First-principles data

r2SCAN+rVV10 gives the ligand transfer F* + AlCl2(CH3) → Cl* + AlFCl(CH3), which hands Cl to a top Si atom (originally bonded to 3 O and 1 F) on am-SiO2 with 4.1 F per nm² of surface (1.45 nm² supercell) (remark: one patch of a glass that a learned potential made; the surface is metastable, as it has a lower form) a ZPVE correction to the activation barrier from the adsorbed state of -0.01 eV, a ΔZPE of the transition state relative to the separated reactants of 0.01 eV, a ΔZPE_ads (before reaction) of 0.03 eV and a zero-point contribution to the reaction energy with reactants and products both at infinite separation of -0.01 eV.